{"compound": "K3GaSb2", "space_group": "Ibam", "method": "r2SCAN+rVV10", "EFG tensor eigenvalue V_zz for Ga [×10²¹ V/m²]": 0.80, "asymmetry parameter η of the Ga EFG tensor": 0.16, "Ga quadrupolar coupling magnitude [MHz]": 3.29, "highest pure quadrupole resonance frequency of gallium [MHz]": 1.65, "EFG tensor eigenvalue V_zz for Sb [×10²¹ V/m²]": -24.2, "asymmetry parameter η of the Sb EFG tensor": 0.43}
{"compound": "KPaOS2", "space_group": "P4/mmm", "method": "r²SCAN", "EFG tensor eigenvalue V_zz for O [×10²¹ V/m²]": 0.66, "asymmetry parameter η of the O EFG tensor": 0.00, "O quadrupolar coupling magnitude [MHz]": 0.408, "highest pure quadrupole resonance frequency of oxygen [MHz]": 0.122, "EFG tensor eigenvalue V_zz for S [×10²¹ V/m²]": -2.51, "asymmetry parameter η of the S EFG tensor": 0.31}
{"compound": "Hf2PdAg3", "space_group": "P4mm", "method": "r²SCAN", "EFG tensor eigenvalue V_zz for Pd [×10²¹ V/m²]": -5.09, "asymmetry parameter η of the Pd EFG tensor": 0.00, "Pd quadrupolar coupling magnitude [MHz]": 81.3, "highest pure quadrupole resonance frequency of palladium [MHz]": 24.4}
{"compound": "Ba2GeS3F2", "space_group": "Pnma", "method": "r²SCAN", "EFG tensor eigenvalue V_zz for Ba [×10²¹ V/m²]": 1.53, "asymmetry parameter η of the Ba EFG tensor": 0.86, "Ba quadrupolar coupling magnitude [MHz]": 8.72, "highest pure quadrupole resonance frequency of barium [MHz]": 4.87, "EFG tensor eigenvalue V_zz for Ge [×10²¹ V/m²]": -10.0, "asymmetry parameter η of the Ge EFG tensor": 0.27}
{"compound": "SrOs4Sb12", "space_group": "Im-3", "method": "r²SCAN", "EFG tensor eigenvalue V_zz for Sr [×10²¹ V/m²]": 0.00, "EFG tensor eigenvalue V_zz for Sb [×10²¹ V/m²]": -21.5, "asymmetry parameter η of the Sb EFG tensor": 0.43, "Sb quadrupolar coupling magnitude [MHz]": 282, "highest pure quadrupole resonance frequency of antimony [MHz]": 81.8}
{"compound": "YCuP", "space_group": "P-6m2", "method": "r²SCAN", "EFG tensor eigenvalue V_zz for Y [×10²¹ V/m²]": 2.68, "asymmetry parameter η of the Y EFG tensor": 0.00, "EFG tensor eigenvalue V_zz for Cu [×10²¹ V/m²]": 1.82, "asymmetry parameter η of the Cu EFG tensor": 0.00, "Cu quadrupolar coupling magnitude [MHz]": 9.71, "highest pure quadrupole resonance frequency of copper [MHz]": 4.85}
{"compound": "GdSb2O4I", "space_group": "P4/mmm", "method": "r²SCAN", "EFG tensor eigenvalue V_zz for Gd [×10²¹ V/m²]": -9.15, "asymmetry parameter η of the Gd EFG tensor": 0.00, "Gd quadrupolar coupling magnitude [MHz]": 281, "highest pure quadrupole resonance frequency of gadolinium [MHz]": 140, "EFG tensor eigenvalue V_zz for Sb [×10²¹ V/m²]": -15.4, "asymmetry parameter η of the Sb EFG tensor": 0.00}
{"compound": "(ClF2)(BF4)", "space_group": "P21/c", "method": "r2SCAN+rVV10", "EFG tensor eigenvalue V_zz for B [×10²¹ V/m²]": -0.62, "asymmetry parameter η of the B EFG tensor": 0.77, "B quadrupolar coupling magnitude [MHz]": 0.613, "highest pure quadrupole resonance frequency of boron [MHz]": 0.335, "EFG tensor eigenvalue V_zz for Cl [×10²¹ V/m²]": -76.5, "asymmetry parameter η of the Cl EFG tensor": 0.23}
{"compound": "K2UBrCl6", "space_group": "P1", "method": "r2SCAN+U", "EFG tensor eigenvalue V_zz for Br [×10²¹ V/m²]": -3.75, "asymmetry parameter η of the Br EFG tensor": 0.85, "Br quadrupolar coupling magnitude [MHz]": 28.0, "highest pure quadrupole resonance frequency of bromine [MHz]": 15.6}
{"compound": "YIrF6", "space_group": "R-3", "method": "r²SCAN", "EFG tensor eigenvalue V_zz for Y [×10²¹ V/m²]": -1.99, "asymmetry parameter η of the Y EFG tensor": 0.00, "EFG tensor eigenvalue V_zz for F [×10²¹ V/m²]": 14.8, "asymmetry parameter η of the F EFG tensor": 0.09}
{"compound": "TlZr2TaO8", "space_group": "Cmmm", "method": "r²SCAN", "EFG tensor eigenvalue V_zz for Ta [×10²¹ V/m²]": 11.6, "asymmetry parameter η of the Ta EFG tensor": 0.80, "Ta quadrupolar coupling magnitude [MHz]": 886, "highest pure quadrupole resonance frequency of tantalum [MHz]": 177}
{"compound": "AgBi4F13", "space_group": "I-4", "method": "r²SCAN", "EFG tensor eigenvalue V_zz for Ag [×10²¹ V/m²]": -7.23, "asymmetry parameter η of the Ag EFG tensor": 0.00, "EFG tensor eigenvalue V_zz for Bi [×10²¹ V/m²]": -17.4, "asymmetry parameter η of the Bi EFG tensor": 0.38, "Bi quadrupolar coupling magnitude [MHz]": 177, "highest pure quadrupole resonance frequency of bismuth [MHz]": 29.2}
{"compound": "Co2SiO4", "space_group": "Fd-3m", "method": "r2SCAN+U", "EFG tensor eigenvalue V_zz for Co [×10²¹ V/m²]": 11.4, "asymmetry parameter η of the Co EFG tensor": 0.09, "Co quadrupolar coupling magnitude [MHz]": 116, "highest pure quadrupole resonance frequency of cobalt [MHz]": 24.8, "EFG tensor eigenvalue V_zz for Si [×10²¹ V/m²]": -0.052, "asymmetry parameter η of the Si EFG tensor": 0.24}
{"compound": "Pd2Zn2In", "space_group": "P4/mbm", "method": "r²SCAN", "EFG tensor eigenvalue V_zz for Pd [×10²¹ V/m²]": -5.90, "asymmetry parameter η of the Pd EFG tensor": 0.36, "Pd quadrupolar coupling magnitude [MHz]": 94.1, "highest pure quadrupole resonance frequency of palladium [MHz]": 27.5, "EFG tensor eigenvalue V_zz for Zn [×10²¹ V/m²]": -3.29, "asymmetry parameter η of the Zn EFG tensor": 0.16}
{"compound": "K2NiF4-type Cs2AgF4", "space_group": "I4/mmm", "method": "r²SCAN", "EFG tensor eigenvalue V_zz for Cs [×10²¹ V/m²]": -1.17, "asymmetry parameter η of the Cs EFG tensor": 0.00, "Cs quadrupolar coupling magnitude [MHz]": 0.097, "highest pure quadrupole resonance frequency of cesium [MHz]": 0.021, "EFG tensor eigenvalue V_zz for Ag [×10²¹ V/m²]": 6.80, "asymmetry parameter η of the Ag EFG tensor": 0.00}
{"compound": "CaFe5O7", "space_group": "Cmcm", "method": "r2SCAN+U", "EFG tensor eigenvalue V_zz for Ca [×10²¹ V/m²]": 2.93, "asymmetry parameter η of the Ca EFG tensor": 0.67, "Ca quadrupolar coupling magnitude [MHz]": 2.89, "highest pure quadrupole resonance frequency of calcium [MHz]": 0.590}
{"compound": "C16H10N2OS", "space_group": "P-1", "method": "r2SCAN+rVV10", "EFG tensor eigenvalue V_zz for O [×10²¹ V/m²]": 20.1, "asymmetry parameter η of the O EFG tensor": 0.66, "O quadrupolar coupling magnitude [MHz]": 12.4, "highest pure quadrupole resonance frequency of oxygen [MHz]": 3.48, "EFG tensor eigenvalue V_zz for S [×10²¹ V/m²]": -19.5, "asymmetry parameter η of the S EFG tensor": 0.91}
{"compound": "C20H20Cl2MnN4O2", "space_group": "P-1", "method": "r2SCAN+rVV10", "EFG tensor eigenvalue V_zz for Mn [×10²¹ V/m²]": -4.08, "asymmetry parameter η of the Mn EFG tensor": 0.33, "Mn quadrupolar coupling magnitude [MHz]": 32.5, "highest pure quadrupole resonance frequency of manganese [MHz]": 9.56, "EFG tensor eigenvalue V_zz for O [×10²¹ V/m²]": -14.1, "asymmetry parameter η of the O EFG tensor": 0.67}
{"compound": "Sc4AsS2", "space_group": "Cmcm", "method": "r²SCAN", "EFG tensor eigenvalue V_zz for As [×10²¹ V/m²]": 9.42, "asymmetry parameter η of the As EFG tensor": 0.69, "As quadrupolar coupling magnitude [MHz]": 70.9, "highest pure quadrupole resonance frequency of arsenic [MHz]": 38.2, "EFG tensor eigenvalue V_zz for S [×10²¹ V/m²]": -1.26, "asymmetry parameter η of the S EFG tensor": 0.37}
{"compound": "Rh5Ga4Ge", "space_group": "P4/mmm", "method": "r²SCAN", "EFG tensor eigenvalue V_zz for Ge [×10²¹ V/m²]": -5.18, "asymmetry parameter η of the Ge EFG tensor": 0.00, "Ge quadrupolar coupling magnitude [MHz]": 24.5, "highest pure quadrupole resonance frequency of germanium [MHz]": 4.09}
{"compound": "C4H14N12O2", "space_group": "P21/c", "method": "r2SCAN+rVV10", "EFG tensor eigenvalue V_zz for O [×10²¹ V/m²]": -12.4, "asymmetry parameter η of the O EFG tensor": 0.86, "O quadrupolar coupling magnitude [MHz]": 7.69, "highest pure quadrupole resonance frequency of oxygen [MHz]": 2.08}
{"compound": "CoNiPd", "space_group": "C2/m", "method": "r²SCAN", "EFG tensor eigenvalue V_zz for Co [×10²¹ V/m²]": 2.43, "asymmetry parameter η of the Co EFG tensor": 0.55, "Co quadrupolar coupling magnitude [MHz]": 24.7, "highest pure quadrupole resonance frequency of cobalt [MHz]": 5.13, "EFG tensor eigenvalue V_zz for Ni [×10²¹ V/m²]": -1.64, "asymmetry parameter η of the Ni EFG tensor": 0.64}
{"compound": "FeTi4S8", "space_group": "C2/m", "method": "r²SCAN", "EFG tensor eigenvalue V_zz for Fe [×10²¹ V/m²]": 5.75, "asymmetry parameter η of the Fe EFG tensor": 0.76}
{"compound": "ZnCo4S8", "space_group": "F-43m", "method": "r²SCAN", "EFG tensor eigenvalue V_zz for Zn [×10²¹ V/m²]": 0.00, "EFG tensor eigenvalue V_zz for Co [×10²¹ V/m²]": -1.70, "asymmetry parameter η of the Co EFG tensor": 0.00, "Co quadrupolar coupling magnitude [MHz]": 17.2, "highest pure quadrupole resonance frequency of cobalt [MHz]": 3.69}
{"compound": "Ca2ScZrO6", "space_group": "P21/c", "method": "r²SCAN", "EFG tensor eigenvalue V_zz for Ca [×10²¹ V/m²]": 2.35, "asymmetry parameter η of the Ca EFG tensor": 0.90, "Ca quadrupolar coupling magnitude [MHz]": 2.32, "highest pure quadrupole resonance frequency of calcium [MHz]": 0.453, "EFG tensor eigenvalue V_zz for Sc [×10²¹ V/m²]": -1.03, "asymmetry parameter η of the Sc EFG tensor": 0.93}
{"compound": "CH3EuO7S", "space_group": "P43", "method": "r2SCAN+rVV10", "EFG tensor eigenvalue V_zz for C [×10²¹ V/m²]": 4.43, "asymmetry parameter η of the C EFG tensor": 0.56, "EFG tensor eigenvalue V_zz for S [×10²¹ V/m²]": 1.01, "asymmetry parameter η of the S EFG tensor": 0.32, "S quadrupolar coupling magnitude [MHz]": 1.69, "highest pure quadrupole resonance frequency of sulfur [MHz]": 0.857}
{"compound": "BaBe(PO4)F", "space_group": "Cc", "method": "r²SCAN", "EFG tensor eigenvalue V_zz for Ba [×10²¹ V/m²]": 6.91, "asymmetry parameter η of the Ba EFG tensor": 0.69, "Ba quadrupolar coupling magnitude [MHz]": 39.5, "highest pure quadrupole resonance frequency of barium [MHz]": 21.3, "EFG tensor eigenvalue V_zz for Be [×10²¹ V/m²]": 0.072, "asymmetry parameter η of the Be EFG tensor": 0.23}
{"compound": "Pt4Cu3Si", "space_group": "I4/mmm", "method": "r²SCAN", "EFG tensor eigenvalue V_zz for Si [×10²¹ V/m²]": -0.74, "asymmetry parameter η of the Si EFG tensor": 0.00}
{"compound": "BaLa2S4", "space_group": "Cmcm", "method": "r2SCAN+rVV10", "EFG tensor eigenvalue V_zz for Ba [×10²¹ V/m²]": 7.87, "asymmetry parameter η of the Ba EFG tensor": 0.33, "Ba quadrupolar coupling magnitude [MHz]": 44.9, "highest pure quadrupole resonance frequency of barium [MHz]": 22.8, "EFG tensor eigenvalue V_zz for La [×10²¹ V/m²]": -7.18, "asymmetry parameter η of the La EFG tensor": 0.59}
{"compound": "ScTaPt2Sn2", "space_group": "Pmn21", "method": "r²SCAN", "EFG tensor eigenvalue V_zz for Sc [×10²¹ V/m²]": 1.32, "asymmetry parameter η of the Sc EFG tensor": 0.27, "Sc quadrupolar coupling magnitude [MHz]": 7.01, "highest pure quadrupole resonance frequency of scandium [MHz]": 1.49, "EFG tensor eigenvalue V_zz for Ta [×10²¹ V/m²]": -4.39, "asymmetry parameter η of the Ta EFG tensor": 0.70}
{"compound": "apatite-type Ba5Mn3O12F", "method": "r2SCAN+U", "EFG tensor eigenvalue V_zz for Mn [×10²¹ V/m²]": -0.79, "asymmetry parameter η of the Mn EFG tensor": 0.56, "Mn quadrupolar coupling magnitude [MHz]": 6.34, "highest pure quadrupole resonance frequency of manganese [MHz]": 1.80, "EFG tensor eigenvalue V_zz for F [×10²¹ V/m²]": -0.193, "asymmetry parameter η of the F EFG tensor": 0.00}
{"compound": "RaAg2GeSe4", "space_group": "I222", "method": "r2SCAN+rVV10", "EFG tensor eigenvalue V_zz for Ag [×10²¹ V/m²]": -13.9, "asymmetry parameter η of the Ag EFG tensor": 0.32, "EFG tensor eigenvalue V_zz for Ra [×10²¹ V/m²]": -6.48, "asymmetry parameter η of the Ra EFG tensor": 0.69, "EFG tensor eigenvalue V_zz for Ge [×10²¹ V/m²]": 0.94, "asymmetry parameter η of the Ge EFG tensor": 0.00}